{"formula": "BaCu2GeS4", "sg": "I222", "xc": "hybrid DFT (HSE06)", "E_f [eV/atom]": -0.94}